First-principles data

Calculations on layered LiNiO2 (R-3m) with DFT-PBE (remark: doubtful: the average over energy may be far from the value at the Fermi level itself, and can even change the other way) yield an electronic density of states near the Fermi level (within about 0.2 eV) of 0.615 states/eV per atom. Calculations on PtNiSi2 (Pmn21) (+1.2% uniaxial strain along [100]) with DFT-PBEsol yield an atomic volume of 13.5 Å^3/atom. Calculations on RuIr2NbO8 (Imm2) (+1.5% shear strain between [100] and [010]) with DFT-PBEsol yield an electronic density of states near the Fermi level (within about 0.4 eV) of 0.416 states/eV per atom, a strain energy of 0.195 meV per atom and a shear stress of 0.383 GPa. Calculations on ZrTiSi2 (Pmn21) (+1% biaxial strain in the (001) plane, other dimensions held) with DFT-PBEsol yield an electronic density of states near the Fermi level (within about 0.2 eV) of 0.292 states/eV per atom, a strain energy of 2.965 meV per atom and an average in-plane stress (tensile positive) of 3.539 GPa.